{"formula": "rhombohedral AgCuBr₂", "sg": "R3m", "case": "+2.25% [0001] uniaxial strain, lateral dimensions fixed", "xc": "GFN1-xTB (tight binding)", "E_strain [meV/atom]": 2.820, "uniaxial stress σ (positive in tension) [GPa]": 1.433}
{"formula": "monoclinic In₂GaAlN₄", "sg": "Cm", "case": "+1.5% [100] uniaxial strain, lateral dimensions fixed", "xc": "GFN1-xTB (tight binding)", "E_strain [meV/atom]": 1.559, "uniaxial stress σ (positive in tension) [GPa]": 2.163}
{"formula": "cubic LiAg₇", "sg": "Fm3̄m", "case": "[001]–[110] shear strain: +4.5%", "xc": "MACE-MPA-0 (machine-learned potential)", "E_strain [meV/atom]": 4.500, "shearing stress [GPa]": 1.803}
{"formula": "tetragonal Pb₂HfSnO₆", "sg": "P4mm", "case": "-1% (001) biaxial strain", "xc": "DFT-PBEsol", "E_strain [meV/atom]": 2.581, "mean in-plane stress σ∥ (positive = tensile) [GPa]": -2.729}
{"formula": "monoclinic Hf₂Nb₂Mo₂C₅", "sg": "Cm", "case": "+0.8% (001) biaxial strain", "xc": "PET-MAD-S 1.6 (machine-learned potential)", "E_strain [meV/atom]": 1.966, "mean in-plane stress σ∥ (positive = tensile) [GPa]": 3.208}
{"formula": "monoclinic PdPt₃SiGe₃", "sg": "Pm", "case": "+1.6% (010) biaxial strain", "xc": "SevenNet-l3i5 (machine-learned potential)", "E_strain [meV/atom]": 2.651, "mean in-plane stress σ∥ (positive = tensile) [GPa]": 1.629}
{"formula": "Hf3NbTi2C6", "sg": "C2/m", "case": "-0.5% biaxial strain in the (001) plane", "xc": "PET-MAD-S 1.6 (machine-learned potential)", "E_strain [meV/atom]": 0.937, "mean in-plane stress σ∥ (positive = tensile) [GPa]": -2.595}
{"formula": "RbLaS2", "sg": "R-3m", "case": "+2% biaxial strain in the (0001) plane, other dimensions held", "xc": "DFT-PBE", "E_strain [meV/atom]": 7.049, "mean in-plane stress σ∥ (positive = tensile) [GPa]": 1.819}
{"formula": "HfZrSiGeTe₈", "case": "2D sheet, uniaxial strain of +1% parallel to the shortest primitive vector", "xc": "SevenNet-l3i5 (machine-learned potential)", "E_strain [meV/atom]": 0.417, "2D uniaxial stress σ (positive in tension) [N/m]": 0.361}
{"formula": "hcp Re", "sg": "P63/mmc", "case": "+3% biaxial strain in the (11-20) plane", "xc": "EAM (force field)", "E_strain [meV/atom]": 53.69, "mean in-plane stress σ∥ (positive = tensile) [GPa]": 19.34}
{"formula": "orthorhombic CoNiB₂", "sg": "Pmn2₁", "case": "-0.5% axial strain in the [100] direction", "xc": "PET-OMat-S (machine-learned potential)", "E_strain [meV/atom]": 0.171, "uniaxial stress σ (positive in tension) [GPa]": -1.374}
{"formula": "trigonal ordered Hg₀.₅Mg₀.₅S", "sg": "P3m1", "case": "-2% axial strain in the [0001] direction", "xc": "SevenNet-l3i5 (machine-learned potential)", "E_strain [meV/atom]": 1.848, "uniaxial stress σ (positive in tension) [GPa]": -1.158}
{"formula": "monoclinic Ge₄S₂SeTe", "sg": "Pm", "case": "-2% (001) biaxial strain", "xc": "DFT (LDA)", "E_strain [meV/atom]": 6.772, "mean in-plane stress σ∥ (positive = tensile) [GPa]": -2.470}
{"formula": "trigonal TiO₂", "sg": "P3₂21", "case": "(0001) in-plane biaxial strain of +2.4%, no out-of-plane cell relaxation", "xc": "Buckingham (force field)", "E_strain [meV/atom]": 11.42, "mean in-plane stress σ∥ (positive = tensile) [GPa]": 3.431}
{"formula": "rhombohedral NaTiNBr", "sg": "R3m", "case": "(0001) in-plane biaxial strain of +3%, no out-of-plane cell relaxation", "xc": "MACE-MPA-0 (machine-learned potential)", "E_strain [meV/atom]": 16.64, "mean in-plane stress σ∥ (positive = tensile) [GPa]": 5.037}
{"formula": "Cd4SeTe3", "sg": "R3m", "case": "+2% biaxial strain in the (10-10) plane", "xc": "DFT-PBEsol", "E_strain [meV/atom]": 4.715, "mean in-plane stress σ∥ (positive = tensile) [GPa]": 1.237}
{"formula": "Al8BC5", "sg": "R-3m", "case": "+1.6% uniaxial strain along [0001]", "xc": "PET-OMat-S (machine-learned potential)", "E_strain [meV/atom]": 2.910, "uniaxial stress σ (positive in tension) [GPa]": 4.837}
{"formula": "YMnCo", "sg": "Imma", "case": "+2% biaxial strain in the (001) plane, other dimensions held", "xc": "MACE-MPA-0 (machine-learned potential)", "E_strain [meV/atom]": 6.598, "mean in-plane stress σ∥ (positive = tensile) [GPa]": 3.117}
{"formula": "trigonal ScGe₂SbTe₅", "sg": "P3m1", "case": "+3.6% axial strain in the [112̄0] direction", "xc": "rev-vdW-DF2", "E_strain [meV/atom]": 6.763, "uniaxial stress σ (positive in tension) [GPa]": 2.064}
{"formula": "trigonal MnFe₂", "sg": "P3̄m1", "case": "+0.75% (0001) biaxial strain", "xc": "MEAM (force field)", "E_strain [meV/atom]": 1.215, "mean in-plane stress σ∥ (positive = tensile) [GPa]": 2.157}
{"formula": "ordered PbS₀.₅Se₀.₅", "case": "2D sheet, +2% in-plane uniaxial strain perpendicular to the shortest lattice vector", "xc": "DFT (LDA)", "remark": "doubtful: it includes the strain energy of another functional's geometry", "E_strain [meV/atom]": 8.530}
{"formula": "orthorhombic ordered In₀.₇₅Ga₀.₂₅P", "sg": "Pmm2", "case": "(001) in-plane biaxial strain of +3%, no out-of-plane cell relaxation", "xc": "PET-MAD-S 1.6 (machine-learned potential)", "E_strain [meV/atom]": 19.08, "mean in-plane stress σ∥ (positive = tensile) [GPa]": 3.966}
{"formula": "2H-WSe₂", "case": "+0.8% (0001) biaxial strain", "xc": "PBE+D3(BJ)", "E_strain [meV/atom]": 1.743, "mean in-plane stress σ∥ (positive = tensile) [GPa]": 1.808}
{"formula": "orthorhombic TaNbO₅", "sg": "Pmm2", "case": "[100]–[001] shear strain: +2.25%", "xc": "DFT-r2SCAN", "E_strain [meV/atom]": 1.314, "shearing stress [GPa]": 1.345}